Simulation summary

Crystal & Space group & Case & Method & Remark & Result & expt. \\
\hline
MoSiSb & I4mm & - & LDA & - & density of states within about 0.2 eV of the Fermi level 0.471 states/eV per atom; mean Fermi velocity 6.465 10⁵ m/s & - \\
Ca$_3$SrO$_4$ & Pm$\bar{3}$m & +2% isotropic strain within the (001) plane & vdW-DF-C09 & - & energy relative to the unstrained cell 8.343 meV/atom; mean in-plane stress, positive in tension 4.444 GPa & - \\
AgMoFr$_2$Br$_6$ & Fm$\bar{3}$m & - & PBEsol+SOC & - & largest spin moment on one atom 2.510 μB; largest orbital moment on one atom, in size 0.044 μB & - \\
H$_2$HgNCl & Pmma & +1% axial strain in the [010] direction & HSE06+D3 & - & longest distance from Hg to its first shell of neighbours 2.085 Å & - \\
HfZr2Cu & P4/mmm & +0.8% biaxial strain in the (001) plane & HSE06 & - & lowest optical phonon at the zone centre (negative if imaginary) 98.67 cm⁻¹ & - \\
Nb6Cu3Ag & Amm2 & - & r²SCAN & - & mean distance from Ag to its 14 nearest neighbours 2.933 Å & - \\
NiAgV$_6$ & Pm$\bar{3}$ & - & HSE12 & - & calculated band gap 0.00 eV & - \\
Zn$_3$MgCa$_2$ & R$\bar{3}$m & - & HSE06 & - & density of states within about 0.2 eV of the Fermi level 0.482 states/eV per atom & - \\
Co2WSi2 & Fmmm & - & r2SCAN+rVV10 & - & volume 12.0 Å³/atom & - \\
RuSc$_2$PbO$_6$ & R3 & +2% isotropic strain within the (0001) plane & r2SCAN+rVV10 & - & largest spin moment on one atom 1.286 μB; energy relative to the unstrained cell 7.927 meV/atom; mean in-plane stress, positive in tension 5.148 GPa & - \\
Pd$_2$Si & P4/nmm & - & r²SCAN & - & density 9.137 g/cm³; mean distance to the nearest neighbour 2.355 Å; lattice constant a 3.755 Å; lattice constant c 6.212 Å; shortest distance from Pd to another atom 2.308 Å & Pd2Si (hexagonal, large cell, P-62m): density = 9.46 g/cm³ \\
GaAl$_2$YN$_4$ & Pmm2 & - & r²SCAN & without LO-TO splitting & top optical phonon 722 cm-1 & - \\